r2SCAN with semicore states run on amorphous indium-zinc oxide (2:1 In:Zn), In atom (bonded to 6 O at 2.10 to 2.54 Å), no defects, quench #5 (remark: such values missed their lab check, which had only other elements; a learned potential made the glass) finished: quadrupole coupling constant C_Q of ¹¹⁵In = 174 MHz